First-principles data

Compound  Case  Theory  Remark  Result
(0001) surface of β-Si3N4 bearing 6.0 chlorine atoms and 6.0 NH groups per square nanometer  reaction Cl* + RuO4 → RuO4Cl* (bound by one of its O in the place of that Cl), 1.50 nm² cell, gas at 10 Pa  transition-state theory on rev-vdW-DF2//r2SCAN+rVV10  this method missed its lab check on sticking probabilities; a lower path may exist; the product can fall back, so it assumes a further step that takes 1 s  log10 of the net rate per site in s⁻¹ at 150 °C, ignoring competing reactions -18.2; log10 of the net rate per site in s⁻¹ at 250 °C, ignoring competing reactions -15.1; log10 of the net rate per site in s⁻¹ at 350 °C, ignoring competing reactions -14.4; log10 of the net rate per site in s⁻¹ at 450 °C, ignoring competing reactions -14.0
amorphous MoO3 with 4.1 OH per nm² (a model of molybdenum's native oxide)  reaction Ru(EtCp)2 → C14H17Ru* + H* (by C-H scission; Ru(EtCp)2 = bis(ethylcyclopentadienyl)ruthenium) at a full inhibitor layer of (dimethylamino)trimethylsilane (bound by SiMe3(NMe2) + H* → SiC3H9* + C2H7N; 2.7 per nm²), less one molecule per cell,, 1.46 nm² cell, gas at 10 Pa  transition-state theory on HSE06-D3(BJ)//r2SCAN+rVV10  not checked against measurements; a lower path may exist; a surface atom is drawn up, over an unknown barrier; from a constrained structure, not a true saddle; one patch of a glass that a learned potential made; the product can fall back, so it assumes a further step that takes 1 s; with estimated vibrations  log10 of the net rate per site in s⁻¹ at 150 °C, ignoring competing reactions -8.5; log10 of the net rate per site in s⁻¹ at 250 °C, ignoring competing reactions -9.6; log10 of the net rate per site in s⁻¹ at 350 °C, ignoring competing reactions -10.2
clean Cu(111)  reaction [C4H10O3Si]H* + Ru(EtCp)2 → [C4H10O3Si]Ru(EtCp)* + EtCpH (Ru(EtCp)2 = bis(ethylcyclopentadienyl)ruthenium) at a full inhibitor layer of butyltrihydroxysilane (bound by Si(nBu)(OH)3 → SiC4H11O3* + ½ H2; 5.4 per nm²), less one molecule per cell,, 1.48 nm² cell, gas at 10 Pa  transition-state theory on r2SCAN+rVV10  not checked against measurements; from a constrained structure, not a true saddle; the final products' energy is unknown; the reference layer relaxed to a lower form; with estimated vibrations  log10 of the net rate per site in s⁻¹ at 150 °C, ignoring competing reactions -49.0; log10 of the net rate per site in s⁻¹ at 250 °C, ignoring competing reactions -39.8; log10 of the net rate per site in s⁻¹ at 350 °C, ignoring competing reactions -33.4
bare W(110)  reaction C4H9S* + H2O → BuSH + OH* at a full inhibitor layer of butanethiol (bound by BuSH → C4H9S* + ½ H2; 6.1 per nm²), 1.48 nm² cell, gas at 10 Pa  transition-state theory on r2SCAN+rVV10  this method missed its lab check on layers' densities and losses; includes a rearrangement of the surface; the loss may only thin the layer  log10 of the net rate per site in s⁻¹ at 150 °C, ignoring competing reactions -9.7; log10 of the net rate per site in s⁻¹ at 250 °C, ignoring competing reactions -6.6; log10 of the net rate per site in s⁻¹ at 350 °C, ignoring competing reactions -4.5; log10 of the net rate per site in s⁻¹ at 450 °C, ignoring competing reactions -3.1
(101) surface of α-cristobalite SiO2 with an areal chlorine density of 4.9 nm⁻²  reaction Mo(PhEt)2 → Mo(PhEt)* + PhEt (Mo(PhEt)2 = bis(ethylbenzene)molybdenum), 1.63 nm² cell, gas at 10 Pa  transition-state theory on HSE06-D3(BJ)//r2SCAN+rVV10  r2SCAN+rVV10 missed its lab check on sticking probabilities; a higher saddle may lie on the way; a lower path may exist; an upper limit  log10 of the net rate per site in s⁻¹ at 150 °C, ignoring competing reactions -23.3; log10 of the net rate per site in s⁻¹ at 250 °C, ignoring competing reactions -19.0; log10 of the net rate per site in s⁻¹ at 350 °C, ignoring competing reactions -16.0; log10 of the net rate per site in s⁻¹ at 450 °C, ignoring competing reactions -13.9
Si(100)-(2×1) with two H per dimer, one on each dimer atom  reaction Si-H* + Mo(NtBu)2(NMe2)2 → Si-Mo(NtBu)2(NMe2)* + HNMe2 (Mo(NtBu)2(NMe2)2 = bis(tert-butylimido)bis(dimethylamido)molybdenum), 2.36 nm² cell, gas at 10 Pa  transition-state theory on optB88-vdW//r2SCAN+rVV10  r2SCAN+rVV10 missed its lab check on sticking probabilities; a higher saddle may lie on the way  log10 of the net rate per site in s⁻¹ at 150 °C, ignoring competing reactions 0.3; log10 of the net rate per site in s⁻¹ at 250 °C, ignoring competing reactions -0.2; log10 of the net rate per site in s⁻¹ at 350 °C, ignoring competing reactions -0.6; log10 of the net rate per site in s⁻¹ at 450 °C, ignoring competing reactions -0.8
TiN(100) (clean surface)  reaction Ru(tmm)(CO)3 → Ru(tmm)(CO)2* + CO* (Ru(tmm)(CO)3 = tricarbonyl(trimethylenemethane)ruthenium) at a full inhibitor layer of 1-octanethiol (bound by OctSH → C8H17S* + ½ H2; 5.6 per nm²), 1.78 nm² cell, gas at 10 Pa  transition-state theory on r2SCAN+rVV10  not checked against measurements; from a constrained structure, not a true saddle; the final products' energy is unknown; with estimated vibrations  log10 of the net rate per site in s⁻¹ at 150 °C, ignoring competing reactions -78.7; log10 of the net rate per site in s⁻¹ at 250 °C, ignoring competing reactions -64.1; log10 of the net rate per site in s⁻¹ at 350 °C, ignoring competing reactions -54.2
HfO2 (amorphous, 6.7 surface F per nm²)  reaction [C2H6N]* + MoO2Cl2 → Cl* + [C2H6N]MoO2Cl at a full inhibitor layer of (dimethylamino)trimethylsilane (bound by SiMe3(NMe2) + F* → C2H6N* + SiC3H9F; 2.5 per nm²), 1.19 nm² cell, gas at 10 Pa  transition-state theory on HSE06-D3(BJ)//r2SCAN+rVV10  not checked against measurements; from a constrained structure, not a true saddle; one patch of a glass that a learned potential made; the slab has a lower form; with estimated vibrations  log10 of the net rate per site in s⁻¹ at 250 °C, ignoring competing reactions -0.4; log10 of the net rate per site in s⁻¹ at 400 °C, ignoring competing reactions -0.5; log10 of the net rate per site in s⁻¹ at 550 °C, ignoring competing reactions -0.5
clean Ru(0001)  reaction [C4H9S]* + AlH3(NMe3) → H* + [C4H9S]AlH2(NMe3) (AlH3(NMe3) = trihydrido(trimethylamine)aluminium) at a full inhibitor layer of butanethiol (bound by BuSH → C4H9S* + ½ H2; 5.7 per nm²), 1.57 nm² cell, gas at 10 Pa  transition-state theory on r2SCAN+rVV10  not checked against measurements; from a constrained structure, not a true saddle; other bonds change too; the top may be a constrained point on the way into the layer; with estimated vibrations  log10 of the net rate per site in s⁻¹ at 150 °C, ignoring competing reactions -24.7; log10 of the net rate per site in s⁻¹ at 250 °C, ignoring competing reactions -20.0; log10 of the net rate per site in s⁻¹ at 350 °C, ignoring competing reactions -16.8
clean CoSi2(111) terminated by a Si-Co-Si trilayer  reaction MoCl5 → MoCl4* + Cl* at a full inhibitor layer of butanethiol (bound by BuSH → C4H9S* + H*; 3.6 per nm²), 1.10 nm² cell, gas at 10 Pa  transition-state theory on optB88-vdW//r2SCAN+rVV10  not checked against measurements; a product has no bond to the surface, and might desorb; each molecule is taken to wait as the bound ion; from a constrained structure, not a true saddle; the adsorbed precursor is ionized, so this holds only at about one per cell; the product can fall back, so it assumes a further step that takes 1 s; with estimated vibrations  log10 of the net rate per site in s⁻¹ at 250 °C, ignoring competing reactions -3.1; log10 of the net rate per site in s⁻¹ at 400 °C, ignoring competing reactions -3.1; log10 of the net rate per site in s⁻¹ at 550 °C, ignoring competing reactions -4.9
amorphous WO3 with 4.1 OH per nm² (a model of tungsten's native oxide), carrying the product of O-H* + Ru(C6H6)(chd) → O-Ru(C6H6)(chd·H)*  reaction Ru(C6H6)(chd·H)* + H2 → RuH(C6H6)* + chd·H2, 1.46 nm² cell, gas at 10 Pa  transition-state theory on r2SCAN+rVV10  not checked against measurements; a lower path may exist; one patch of a glass that a learned potential made; other bonds change too; with estimated vibrations  log10 of the net rate per site in s⁻¹ at 150 °C, ignoring competing reactions -2.6; log10 of the net rate per site in s⁻¹ at 250 °C, ignoring competing reactions -1.3; log10 of the net rate per site in s⁻¹ at 350 °C, ignoring competing reactions -0.4; log10 of the net rate per site in s⁻¹ at 450 °C, ignoring competing reactions 0.3
disordered RuO2 layer on Ru(0001), with 3.8 OH per nm² (a model of ruthenium's native oxide), carrying the product of O-H* + Mo(NMe2)4 → O-Mo(NMe2)3* + HNMe2  reaction Mo(NMe2)3* + H2 → MoH(NMe2)2* + HNMe2, 1.57 nm² cell, gas at 10 Pa  transition-state theory on optB88-vdW//r2SCAN+rVV10  not checked against measurements; its electronic state is in doubt; one patch of a glass that a learned potential made; the precursor's own reaction is doubtful  log10 of the net rate per site in s⁻¹ at 150 °C, ignoring competing reactions -20.9; log10 of the net rate per site in s⁻¹ at 250 °C, ignoring competing reactions -16.4; log10 of the net rate per site in s⁻¹ at 350 °C, ignoring competing reactions -13.3; log10 of the net rate per site in s⁻¹ at 450 °C, ignoring competing reactions -11.1